First-principles data

formula  space group  method  me* [mₑ]
Mg2AlSbO6  R3  r2SCAN  0.43
rhombohedral GdCsSe2  R-3m, #166  r2SCAN+rVV10  0.54
orthorhombic IrInS  Pmn2_1, #31  r2SCAN  0.83
tetragonal IrPaNiO6  P4_2nm, #102  r2SCAN+U  6.20
monoclinic GaSrLiP2  C2/m, #12  r2SCAN  0.35
rhombohedral V2BaCs2O7  R-3m, #166  r2SCAN  3.40
orthorhombic Mo3NaRbO10  Pnma, #62  r2SCAN  2.30
monoclinic AuNa2F8  C2/m, #12  r2SCAN  3.00
cubic cadmium pyroniobate  Fd-3m, #227  r2SCAN  0.38
monoclinic HfDy2Cs2S6  C2/m, #12  r2SCAN+rVV10  0.64
monoclinic MgSr2TeO6  C2/m, #12  r2SCAN  0.46
(Cl2)(AsF6)  C2/m  r2SCAN+rVV10  11.00